compound	system	functional	remark	Voronoi spin population of the atom [electrons]
diamond cubic Si	Osᵢ, charge +1, spin 1/2, about D2d symmetry, nucleus: Si with 4 Si at 2.36 to 2.40 Å and 1 Os at 2.71 Å, 2.71 Å from the atom with the most spin, mean of 4 alike	PBEsol on HSE06 geometries	sensitive to the k-mesh	0.008